Computed values

When a lone Mn adatom at a step of Rh(100) whose edge runs along a close-packed row is calculated with RPBE, the E_step − E_terrace (adatom at the lower step edge) is -0.360 eV.